Simulation summary

| Crystal | System | Functional | Remark | Thermodynamic energy threshold E$_{thr}$ at 0 K [eV] |
|---|---|---|---|---|
| gas-phase dissociative ionization e⁻ + iPrCp → C5H4⁺ (SMILES [C]1C=CC=C1) + iPr + 2 e⁻ | parent molecule: isopropylcyclopentadienyl radical | PBE0-D3(BJ)//ωB97X-D3(BJ) | not checked against measurements | 12.71 |
| the gas-phase ion-pair formation e⁻ + SiFClI2 → SiFClI⁺ + I⁻ + e⁻ | - | ωB97M-V//ωB97X-D3(BJ) | not checked against measurements | 7.89 |
| gas-phase DEA channel TaF$_{3}$(OH) + e⁻ → TaF$_{3}$⁻ + OH | - | B2GP-PLYP-D3(BJ)//ωB97X-D3(BJ) | not checked against measurements | 4.01 |
| fragmentation of gaseous AlCl2(NC4H8) into AlCl2 and NC4H8⁻ upon electron capture | ligand: pyrrolidino | ωB97M-V//ωB97X-D3(BJ) | not checked against measurements | 3.51 |
| gas-phase electron-impact ion-pair formation C$_{2}$N$_{2}$ + e⁻ → CN⁺ + CN⁻ + e⁻ | parent molecule: cyanogen | PBE0-D3(BJ)//ωB97X-D3(BJ) | not checked against measurements | 16.26 |
| gas-phase dissociative electron attachment e⁻ + GeCl2(OMe) → GeCl(OMe) + Cl⁻ | - | PBE0-D3(BJ)//ωB97X-D3(BJ) | not checked against measurements | -1.58 |
| CHF$_{2}$CF$_{2}$OCH$_{2}$⁺ + CF$_{3}$ + 2e⁻ channel in electron ionization of gas-phase CF$_{3}$CH$_{2}$OCF$_{2}$CHF$_{2}$ | parent molecule: 1,1,2,2-tetrafluoroethyl 2,2,2-trifluoroethyl ether | PBE0-D3(BJ)//ωB97X-D3(BJ) | - | 11.80 |
| the gas-phase dissociative ionization e⁻ + SiEt(OMe)2 → SiEt(OMe)⁺ + OCH3 + 2 e⁻ | - | ωB97M-V//ωB97X-D3(BJ) | not checked against measurements | 10.93 |
| gas-phase dissociative electron attachment e⁻ + GeMeBr3 → GeBr3⁻ + CH3 | - | r2SCAN-D4//ωB97X-D3(BJ) | not checked against measurements | -0.84 |
| gas-phase ion-pair formation e⁻ + Ru(EtCp)Et(CO)2 → Ru(EtCp)Et(CO)⁻ (rearranged) + CO⁺ + e⁻ | - | PBE0-D3(BJ)//ωB97X-D3(BJ) | not checked against measurements | 14.96 |
| dissociative (e,2e) reaction of gas-phase MoCl$_{2}$Br leading to neutral MoClBr and the Cl⁺ ion | - | r2SCAN-D4//ωB97X-D3(BJ) | not checked against measurements | 17.06 |
| gas-phase electron-impact dissociative ionization AsN + e⁻ → N⁺ + As + 2e⁻ | parent molecule: arsenic mononitride | ωB97M-V//ωB97X-D3(BJ) | - | 19.18 |
| gas-phase DEA reaction SnBrI$_{3}$ + e⁻ → SnBrI$_{2}$⁻ + I | - | CCSD(T)//ωB97X-D3(BJ) | not checked against measurements | -1.68 |
| the gas-phase dissociative ionization e⁻ + Pd(allyl) → Pd + allyl⁺ + 2 e⁻ | - | CCSD(T)//ωB97X-D3(BJ) | not checked against measurements | 9.85 |
| gas-phase dissociative ionization e⁻ + IrCp(N2) → Ir(N2) + Cp⁺ + 2 e⁻ | - | B2GP-PLYP-D3(BJ)//ωB97X-D3(BJ) | not checked against measurements | 11.81 |
| gas-phase dissociative electron attachment e⁻ + SiMeBr → SiMe⁻ + Br | - | CCSD(T)//ωB97X-D3(BJ) | not checked against measurements | 2.97 |